Calculated properties

[PET-OMat-S (machine-learned potential)] WMoSi4 (Cmmm, orthorhombic): lowest optical phonon at the zone centre (negative if imaginary) = 182.2 cm⁻¹